| Compound | Space group | Functional | Remark | Result |
|---|---|---|---|---|
| orthorhombic CaRu2H6 | Pnma | DFT-r2SCAN | - | shear modulus of elasticity 63 GPa; elastic modulus 158 GPa |
| Ni5O8 | P-1 | r²SCAN+U | the magnetic order is undecided | maximum magnetic moment on an individual atom 1.57 μ_B; saturation magnetization 0.39 T; energy by which FM order is favored over the best competing order 1 meV per magnetic atom |
| trigonal Be3TeSe2 | P31 | DD-RSH-CAM with spin-orbit coupling | - | calculated smallest vertical gap relative to the band gap Eg, both from DD-RSH-CAM 0.43 eV |
| orthorhombic MgGeN2 | Pna21 | r²SCAN, of the electrons alone, at long wavelengths | - | birefringence magnitude 0.045; optical index n 2.158 |